Computed values

A zinc atom occupying a titanium lattice site in B11 TiAu (P4/nmm, tetragonal) (1/16 substitution) was studied in SG4, where its DOS near EF (about ±0.4 eV) equals 0.691 states/eV per atom.
YGaI2Cl2 (P-1) was studied in optB86b-vdW (remark: doubtful: it includes the strain energy of another functional's geometry), where its ΔHf equals -1.65 eV/atom.